- Sc2Hf3N4 in No. 164, point defect Bi_Hf (3-fold site), 1 in 12: DFT-PBEsol density of states within about 0.4 eV of the Fermi level 0.294 states/eV per atom
- L12 FePd3, point defect Sb_Fe, 11.1% Sb: mBEEF density of states within about 0.4 eV of the Fermi level 0.746 states/eV per atom, spin polarisation near the Fermi level -48.06 %, net spin moment of the cell 35.97 μB, largest spin moment on one atom 3.538 μB
- Heusler FeCo2Ge in Fm-3m, Pb substituting for Co, 1 in 16: DFT-r2SCAN density of states within about 0.4 eV of the Fermi level 0.487 states/eV per atom, spin polarisation near the Fermi level -43.67 %, net spin moment of the cell 48.61 μB, largest spin moment on one atom 3.206 μB
- Ni9Si2Sb in No. 123, point defect Co_Ni (site 2 of 4), 11.1% Co: rVV10 density of states within about 0.4 eV of the Fermi level 0.793 states/eV per atom
- Pd2CuAl4 in P4/mmm: DFT-r2SCAN density of states within about 0.4 eV of the Fermi level 0.287 states/eV per atom
- Fe6CoGe in No. 123, neutral point defect V_Fe (site 1 of 3), 32-atom cell: DFT-r2SCAN density of states within about 0.4 eV of the Fermi level 0.556 states/eV per atom, spin polarisation near the Fermi level -43.94 %, net spin moment of the cell 69.09 μB, largest spin moment on one atom 2.908 μB
- AgAu3Cu2Ga4 in No. 38: DFT (LDA) density of states within about 0.4 eV of the Fermi level 0.293 states/eV per atom
- Mo2S3 in No. 11: GFN1-xTB (tight binding) (remark: doubtful: it relaxed to a cell whose proportions differ from the given one's by over 8%) density of states within about 0.4 eV of the Fermi level 0.366 states/eV per atom
- ordered Hf0.5Ti0.5CoCuAl in No. 115, neutral point defect Al_Cu, 32-atom cell: HSEsol density of states within about 0.4 eV of the Fermi level 0.508 states/eV per atom
- Nb2B3 in C2/c, Ga substituting for B (site 1 of 3), 1 in 30: DFT-HSE06 density of states within about 0.4 eV of the Fermi level 0.242 states/eV per atom
- Ti3MoNi2 in P4/mmm, neutral Ti-on-Ni antisite, 24-atom cell: MS0 density of states within about 0.4 eV of the Fermi level 1.042 states/eV per atom
- RhCo5Pt2 in No. 139, neutral point defect Pt_Co (next to 8 Co and 4 Pt), 32-atom cell: DFT-PBEsol density of states within about 0.4 eV of the Fermi level 1.251 states/eV per atom, spin polarisation near the Fermi level -37.00 %, net spin moment of the cell 38.01 μB, largest spin moment on one atom 1.859 μB
- Zr3TiN4 in I4/mmm: HISS density of states within about 0.4 eV of the Fermi level 0.328 states/eV per atom
- LaZnIn in No. 186, point defect Ag_In, 1 in 8: optB88-vdW density of states within about 0.4 eV of the Fermi level 0.568 states/eV per atom
- Nb6WIr in No. 38, point defect Sn_Nb (site 1 of 4), 1 in 24: vdW-DF-cx density of states within about 0.4 eV of the Fermi level 0.687 states/eV per atom
- Sc5Au4In in No. 123, neutral point defect V_Sc (site 1 of 3), 40-atom cell: DFT-PBEsol density of states within about 0.4 eV of the Fermi level 0.822 states/eV per atom